Computed values

Calculations on Mo(O2CH)(g) + e⁻ → Mo(g) + O2CH⁻(g) with PBE0-D3(BJ)//ωB97X-D3(BJ) (remark: not checked against measurements) yield a thermochemical threshold energy at 0 K of 0.17 eV.
With rev-vdW-DF2, we obtain for CH3N(CH2)CH3 adsorbed on Al-terminated RuAl(100) (remark: this method missed its lab check) a formation energy (against CH4(g), NH3(g) and H2(g)) of 1.77 eV.
With harmonic transition-state theory on r2SCAN+rVV10//rev-vdW-DF2, we obtain for Al(N(CH3)2)(Me-amd) dissociation to Al(N(CH3)2) + Me-amd on IrAl(110) (Al/Ir-terminated, all species adsorbed) (Me-amd: N,N'-dimethylacetamidinate) (remark: the same calculation in rev-vdW-DF2 missed its lab check on barriers; DFT didn't follow the whole path) a log10 of the forward rate constant in s⁻¹ (200 °C) of 2.2, a log10 of the forward rate constant in s⁻¹ (300 °C) of 3.9, a log10 of the forward rate constant in s⁻¹ (400 °C) of 5.1 and a log10 of the backward rate constant in s⁻¹ (300 °C, per site at unit coverages) of 7.0.
Calculations on SiGe (F-43m) at a substitutional Tl doping level of 7.3×10²⁰ cm⁻³ (Ge-site dopant fraction x = 3.12%) (ordered alloy, periodic array of neutral dopants, at the undoped r2SCAN lattice, no spin-orbit coupling) with LAK on r2SCAN geometries (remark: not checked against measurements) yield a shift of the valence band edge on doping (aligned at the host's cores) of 0.211 eV, a spectral weight kept by the valence band edge of 85 %, a share of the valence band edge on Tl of 7.5 %, a shift of the conduction band edge on doping (aligned at the host's cores) of 0.056 eV, a spectral weight kept by the conduction band edge of 98 % and a share of the conduction band edge on Tl of 1.2 %.
Calculations on a surface Ti atom (bonded to 5 N, and to N of the adsorbate; 0.1 Å below the adsorbate-free surface's top heavy atom; one of 2 alike) beside reacted NF3 (split into N (on N and Ti) and 3 × F (on Ti)) on clean TiN(100) surface (coverage 0.86 per nm²) with RPBE ΔSCF on r2SCAN+rVV10 geometries (remark: its lab check passed, but had no case like this; other products may be lower) yield a core-level Ti 2p3/2 binding-energy shift (relative to the substrate's own line) of 0.11 eV.
With scalar-relativistic Hartree-Fock, we obtain for an isolated neutral Fe–In atom pair (lowest electronic state found, head-on collision, by centre-of-mass energy) (remark: not checked against measurements) a distance of closest approach (at 1000 eV) of 0.612 Å and a distance of closest approach (at 3000 eV) of 0.4367 Å.
With HISS, we obtain for the N_O defect in a-In-Ga-Zn-O with a cation ratio of In:Ga:Zn = 5:1:3 (at an O site originally bonded to In at 2.07 Å, Zn at 2.15 Å, In at 2.23 Å, In at 2.34 Å, Fermi level at the conduction band minimum, against ½N2 and ½O2) (remark: a learned potential made the glass; not checked against measurements, and a related check on crystals missed; one site in one model; may include the glass's own relaxation) a formation energy (charge +1) of 5.77 eV and a formation energy (charge -1) of 4.18 eV.
With LAK on r2SCAN geometries, we obtain for a Zn atom (bonded to 5 O; 2.50 Å from the defect) at interstitial H (charge -1; as a hydroxyl; nearest metals Zn at 2.3 Å, Zn at 2.5 Å, In at 2.7 Å, In at 2.9 Å and In at 2.9 Å) in amorphous indium zinc oxide with an atomic In:Zn ratio of 2:1 (remark: such values missed their lab check; a learned potential made the glass; it may ionize in a larger cell; metals trap two of the electrons, and in HSE06 such forms are almost never as stable as charge +1; includes a lasting rearrangement of the glass) a quadrupole coupling C_Q of ⁶⁷Zn of 16.0 MHz.